DFT results

a-In–Ga–Zn–O with cation ratio In:Ga:Zn = 1:4:1, 48 Ga atoms, defect-free, quenched sample 7
functional: DFT (r2SCAN)
remark: such values missed their lab check; a learned potential made the glass
overall mean magnitude of the ⁷¹Ga NMR quadrupolar coupling C_Q: 17.3 MHz
mean absolute ⁷¹Ga quadrupolar coupling constant C_Q over the 27 sites coordinated by 4 O atoms: 18.2 MHz
mean absolute ⁷¹Ga quadrupolar coupling constant C_Q over the 18 sites coordinated by 5 O atoms: 16.7 MHz
mean absolute ⁷¹Ga quadrupolar coupling constant C_Q over the 3 sites coordinated by 6 O atoms: 13.1 MHz

molybdenum monocarbide (MoC) [No. 187], iridium diffusion via vacancies, on Mo's site, paired with a vacancy of Mo
functional: DFT (r2SCAN)
net Bader charge of the Ir atom in the transition state: 0.37 e
Ir magnetic moment at the saddle point: 0.01 μ_B
defect relaxation volume in the saddle-point configuration: 1.2 Å³
shortest Ir-C interatomic distance at the saddle point: 2.10 Å

rearranged form of amorphous Si3N4 with NH2 and NH, then modified (added HCl: 0.9 per nm²), recoil ejection of SiCl from the surface, kick along the outward normal to the group SiCl as a whole, which has 3 Si-N bonds to the surface and whose Si lies 2.31 Å below the highest atom, 1.16 nm² cell at 0 K
functional: r2SCAN molecular dynamics
remark: not checked against measurements; a learned potential made the glass
outward kinetic energy of the emitted silicon atom far from the surface, estimated for a recoil of 31.97 eV: 1.44 eV
estimated outward kinetic energy of the ejected SiCl after a recoil of 42.04 eV: 24.92 eV

uncoated rutile-phase TiO₂(110), ordered monolayer of the phosphonic acid C18H39O3P (R-PO(OH)2 → RPO3H* + H*, R = octadecyl, H* on a surface anion)
functional: rev-vdW-DF2
remark: this kind of calculation missed its lab check; sensitive to the slab's thickness; at one density or more, not every molecule is bonded to the surface; at one density or more, protons moved, so the layer isn't quite the equation's product
optimal packing density among 2.61, 3.49 and 5.23 (lowest energy per molecule): 2.61 molecules/nm²